{"compound": "rhombohedral MgScS2", "space_group": "R-3m, no. 166", "method": "HSE06", "density of states within about 0.2 eV of the Fermi energy [states/eV per atom]": 0.338, "mean Fermi velocity ⟨vF⟩ [10⁵ m/s]": 5.727}
{"compound": "rhombohedral Ti3VCN3", "space_group": "R3m, no. 160", "method": "r2SCAN+D3(BJ)", "density of states within about 0.2 eV of the Fermi energy [states/eV per atom]": 0.414}
{"compound": "MoGeO2", "space_group": "R-3m", "method": "vdW-DF2", "density of states within about 0.2 eV of the Fermi energy [states/eV per atom]": 0.339, "mean Fermi velocity ⟨vF⟩ [10⁵ m/s]": 6.203}
{"compound": "hexagonal La3MnGa3Ge2(10-10) slab", "space_group": "P-62m, no. 189", "system": "6.2 Å thick layer", "method": "PBEsol", "remark": "not the ground state", "density of states within about 0.2 eV of the Fermi energy [states/eV per atom]": 0.765, "degree of spin polarisation around EF [%]": -41.98, "maximum spin magnetic moment on a single atom [μB]": 2.828}
{"compound": "tetragonal Ba3MgAg2", "space_group": "P4/mmm, no. 123", "method": "r2SCAN+SOC", "density of states within about 0.2 eV of the Fermi energy [states/eV per atom]": 1.001}
{"compound": "rhombohedral CaPdZnGa(11-20) slab", "space_group": "R3m, no. 160", "system": "6.5 Å thick layer", "method": "PBEsol", "density of states within about 0.2 eV of the Fermi energy [states/eV per atom]": 0.466}
{"compound": "monoclinic V2Ti2O7(010) slab", "space_group": "C2/m, no. 12", "system": "8.6 Å thick layer", "method": "r2SCAN", "density of states within about 0.2 eV of the Fermi energy [states/eV per atom]": 0.385, "degree of spin polarisation around EF [%]": 100, "maximum spin magnetic moment on a single atom [μB]": 1.804}
{"compound": "cubic ZrTiMoPd(110) slab", "space_group": "F-43m, no. 216", "system": "6.8 Å thick layer", "method": "r2SCAN+SOC", "density of states within about 0.2 eV of the Fermi energy [states/eV per atom]": 0.928}